According to PET-OMat-S (machine-learned potential), Zr3TiNb2Ge4 (Amm2) (+2.25% shear strain between [001] and [010]) has an E(ε) − E(0) of 1.973 meV atom⁻¹ and a τ_shear of 1.544 GPa.
According to PBEsol, SiO2 (P6222) (+2.4% uniaxial strain along [0001]) has an E(ε) − E(0) of 2.559 meV atom⁻¹ and a uniaxial stress σ (positive in tension) of 2.477 GPa.
According to MACE-MPA-0 (machine-learned potential), HfO (hafnium oxide) (P-62m) (-3% uniaxial strain along [11-20]) has an E(ε) − E(0) of 2.810 meV atom⁻¹ and a uniaxial stress σ (positive in tension) of -2.309 GPa.
At the MACE-MPA-0 (machine-learned potential) level, RhPd4Zn5 (P4/mmm) (+3% uniaxial strain along [001], other dimensions held) shows an E(ε) − E(0) of 5.453 meV atom⁻¹ and a uniaxial stress σ (positive in tension) of 3.885 GPa.
According to PBEsol, Be2Zn2STe3 (R3m) (+3.38% shear strain between [11-20] and [0001]) has an E(ε) − E(0) of 2.333 meV atom⁻¹ and a τ_shear of 0.971 GPa.
At the PET-MAD-S 1.6 (machine-learned potential) level, Bi2AlS4I (C2/m) (+2% biaxial strain in the (001) plane, other dimensions held) shows an E(ε) − E(0) of 6.137 meV atom⁻¹ and an average in-plane stress (tensile positive) of 1.793 GPa.
At the MACE-MPA-0 (machine-learned potential) level, the Ru-Fe-Al compound Ru2FeAl (Fm-3m) (-1.6% biaxial strain in the (110) plane) (remark: not the ground state) shows an E(ε) − E(0) of 9.743 meV atom⁻¹ and an average in-plane stress (tensile positive) of -7.488 GPa.
According to r2SCAN+rVV10, beta-SnSe (-1.5% biaxial strain in the (001) plane) has an E(ε) − E(0) of 2.671 meV atom⁻¹ and an average in-plane stress (tensile positive) of -1.112 GPa.
At the rev-vdW-DF2 level, NaTaI6 (sodium tantalum iodide) (C2/m) (+2% biaxial strain in the (010) plane) shows an E(ε) − E(0) of 2.573 meV atom⁻¹ and an average in-plane stress (tensile positive) of 0.533 GPa.
According to SevenNet-0 (machine-learned potential), Ti2GaC MAX phase (+3% biaxial strain in the (11-20) plane, other dimensions held) has an E(ε) − E(0) of 23.74 meV atom⁻¹ and an average in-plane stress (tensile positive) of 8.497 GPa.
According to PET-OMAD-S+D3(BJ) (machine-learned potential), δ-GaSe (+2.4% shear strain between [11-20] and [0001]) has an E(ε) − E(0) of 0.532 meV atom⁻¹ and a τ_shear of 0.314 GPa.
According to PBEsol, InAl3BAs5 (R3m) (+0.75% shear strain between [11-20] and [1-100]) (remark: doubtful: the k-mesh, or the interpolation on it, may be too coarse) has an E(ε) − E(0) of 0.050 meV atom⁻¹ and a τ_shear of 0.169 GPa.
At the PET-MAD-S 1.6 (machine-learned potential) level, Nb4O5 (P42/nmc) (+1.2% biaxial strain in the (100) plane) shows an E(ε) − E(0) of 4.091 meV atom⁻¹ and an average in-plane stress (tensile positive) of 4.580 GPa.
According to GAM, Ga3B3As4Sb2 (P3m1) (-1.2% biaxial strain in the (0001) plane) has an E(ε) − E(0) of 3.043 meV atom⁻¹ and an average in-plane stress (tensile positive) of -1.802 GPa.
At the MACE-MPA-0 (machine-learned potential) level, MgAl2O4 spinel (Fd-3m) (-1.5% uniaxial strain along [111]) shows an E(ε) − E(0) of 2.317 meV atom⁻¹ and a uniaxial stress σ (positive in tension) of -5.100 GPa.
At the vdW-DF2 level, Ga5Al2P3Sb4 (R3m) (+3% biaxial strain in the (0001) plane, other dimensions held) shows an E(ε) − E(0) of 15.56 meV atom⁻¹ and an average in-plane stress (tensile positive) of 2.783 GPa.
According to r2SCAN, the Sr-Ni-Au-Al compound Sr2NiAuAl4 (Amm2) (-1% biaxial strain in the (001) plane) (remark: doubtful) has an E(ε) − E(0) of 2.101 meV atom⁻¹.
At the MACE-MPA-0 (machine-learned potential) level, HfTi3C2N2 (Pmmm) (-1% biaxial strain in the (001) plane) shows an E(ε) − E(0) of 4.093 meV atom⁻¹ and an average in-plane stress (tensile positive) of -6.391 GPa.
At the r2SCAN level, CdO (cadmium oxide) (Fm-3m) (-1% biaxial strain in the (110) plane) shows an E(ε) − E(0) of 1.759 meV atom⁻¹ and an average in-plane stress (tensile positive) of -2.175 GPa.
According to r2SCAN, the Nb-W-Mo compound Nb3W2Mo3 (Immm) (+2% biaxial strain in the (001) plane, other dimensions held) (remark: doubtful) has an E(ε) − E(0) of 21.93 meV atom⁻¹.
At the r2SCAN level, Pb7S5Se2 (C2/m) (+3% biaxial strain in the (001) plane) shows an E(ε) − E(0) of 13.73 meV atom⁻¹ and an average in-plane stress (tensile positive) of 2.591 GPa.
According to r2SCAN, Pb3Si3N8 (P-6) (-1.6% biaxial strain in the (0001) plane) has an E(ε) − E(0) of 6.162 meV atom⁻¹ and an average in-plane stress (tensile positive) of -4.239 GPa.
At the rev-vdW-DF2 level, Mo4Te7Se (Cm) (-1.2% biaxial strain in the (100) plane) shows an E(ε) − E(0) of 3.718 meV atom⁻¹ and an average in-plane stress (tensile positive) of -1.959 GPa.
According to MACE-MPA-0+D3(BJ) (machine-learned potential), Ga4Se3S (P6_3mc) (-1.2% uniaxial strain along [1-100]) has an E(ε) − E(0) of 0.950 meV atom⁻¹ and a uniaxial stress σ (positive in tension) of -1.067 GPa.